Calculated properties

1. Sr6Au5 [Immm]: r²SCAN V/N 30.1 Å³ per atom
2. Y4ScAl5 [P4/mmm]: r²SCAN V/N 22.5 Å³ per atom
3. monoclinic Zr-Mn-Fe compound ZrMnFe [Pm, No. 6]: r²SCAN V/N 15.5 Å³ per atom
4. monoclinic P₆Cl₁₈N₄ [P2₁/m, No. 11]: r2SCAN+rVV10 V/N 24.1 Å³ per atom
5. KTlCu2F6 [Fm-3m]: r²SCAN V/N 13.3 Å³ per atom
6. rhombohedral Sc-Fe-Al compound Sc₂Fe₃Al [R3̄m, No. 166]: r²SCAN V/N 15.3 Å³ per atom
7. tetragonal Mg-Zr-Sn compound MgZr₂Sn [I4/mmm, No. 139]: r²SCAN V/N 21.7 Å³ per atom
8. monoclinic Mn₃O₄F₂ [P2₁/c, No. 14]: r2SCAN+U V/N 10.5 Å³ per atom